Ca2La2TaNbV2O12 [Pc], gap: own, wavelength: 589, thickness: 30 by r2SCAN+U with independent particles and r2SCAN+U's gap → spread of the onset of absorption between polarisations 0.05 eV, absorption coefficient at 589 nm 12.09 per μm, limiting solar efficiency of a film 30 nm thick 13.3 %, electronic permittivity by independent particles 6.52